Simulation summary

Task: estimate the MACE-MPA-0 (machine-learned potential) result for CuAg₃Cl₄ in I4̄2m, #121 (ε_biax = +1.2% in the (100) plane) (remark: without LO-TO splitting).
Answer: highest-frequency Γ mode without LO–TO splitting 214 cm⁻¹

Q: What does HISS give for CoMn₂Ge in F4̄3m, #216 (remark: doubtful: the run may have ended in a false, metastable or unconverged electronic or spin state; without LO-TO splitting)?
A: The highest-frequency Γ mode without LO–TO splitting is 271 cm⁻¹.

Q: What does PBEsol give for HgLiFrS₂ in I4̄m2, #119 (under +1.5% shear between [110] and [001]) (remark: without LO-TO splitting)?
A: The highest-frequency Γ mode without LO–TO splitting is 302 cm⁻¹.

Task: estimate the r2SCAN+D4 result for BaRa₃O₄ in Cmmm, #65 (constrained to the Ra₃SrO₄ lattice) (remark: without LO-TO splitting).
Answer: highest-frequency Γ mode without LO–TO splitting 404 cm⁻¹